compound; space group; system; method; remark; result; experiment
tetragonal BaPbRuSnO₆; I4̄, No. 82; -; DFT-PBE; doubtful: the cell and its end members may not have kept one structure; energy of mixing from Pb2RuSnO6 and Ba2RuSnO6 in the I4/m structure 4.209 meV/atom; -
rhombohedral barium titanium oxide; R3m, No. 160; -; DFT-PBEsol; -; theoretical band gap 2.2 eV; BaTiO3 (perovskite): band gap = 3.4 eV (thermal gap (electron-hole ionisation enthalpy), extrapolated to 0 K)
β-cobalt(110) surface; -; 9.8 Å thick layer; DFT-PBEsol; -; "mean distance to the nearest neighbour 2.370 Å; distance between the film's outermost nuclei 8.337 Å; shortest distance between two atoms 2.332 Å"; -
CdO; -; (001) film, about 12 Å thick, with Sr for the outermost Cd; revPBE+D3(BJ); -; electron affinity 2.2 eV; -
trigonal hafnium ditelluride (HfTe₂); P3̄m1, No. 164; indium on the hafnium site, sublattice concentration 1/9; DFT (LDA); -; density of states within about 0.4 eV of the Fermi level 0.327 states/eV per atom; -
monoclinic niobium dioxide (NbO₂); C2/m, No. 12; (100)-oriented surface, 18.4 Å thick layer; DFT-r2SCAN; -; work function 2.7 eV; -
wurtzite CdS; P63mc; (11-20) surface, 4.2 Å film; DFT-PBE; -; electron affinity 3.8 eV; CdS (P63mc): electron affinity = 4.5 eV (approximate value)
GeSb2Te4; -; Bi substituting for Sb (site 1 of 2) in a sheet, 1 in 8; DFT-r2SCAN; doubtful; electron affinity 4.1 eV; -
L12 PdNi₃; -; gold on the nickel site, 8.33% Au substitution; DFT-PBE; -; "lattice constant a 3.691 Å; mean distance from the doped site to its 12 nearest neighbours 2.668 Å; change in volume per atom 3.864 %"; -
hexagonal SnMoS₄; P6̄m2, No. 187; -; PBE+D3(BJ); -; theoretical gap between filled and empty levels 0.108 eV; -
trigonal ordered AlTe₀.₂₅Se₀.₂₅S₀.₅; P3m1, No. 156; neutral sulfur antisite on the tellurium site, pure-element reservoirs, 72-atom supercell; r2SCAN+D3(BJ); -; formation energy -1.9 eV; -
CuPt-ordered Ga2AsSb; R3m; neutral As-on-Sb antisite, 28-atom cell, from the pure elements; DFT-r2SCAN; -; formation energy -0.5 eV; -
cubic boron phosphide(110) surface; -; 11.2 Å thick layer; DFT-HSE06; -; theoretical band gap 1.0 eV; bulk BP (adamantine, F-43m): band gap = 2.0 eV (300 K)
L10 NiCu(110) surface; P4/mmm, No. 123; 5.2 Å thick layer; EAM (force field); -; surface energy 1.7 J/m²; -
trigonal ordered Al₀.₂₅Ga₀.₇₅Sb; P3m1, No. 156; -; DFT-PBE; doubtful: the cell and its end members may not have kept one structure; energy of mixing from AlSb and GaSb in the P63mc structure 1.555 meV/atom; -
ThCr2Si2-type LaCo2P2; I4/mmm; neutral P vacancy, 25-atom cell; DFT-r2SCAN; doubtful: the run may have ended in a false, metastable or unconverged electronic or spin state; "density of states within about 0.4 eV of the Fermi level 0.675 states/eV per atom; spin polarisation near the Fermi level 14.05 %; net spin moment of the cell 1.284 μB; largest spin moment on one atom 0.386 μB"; -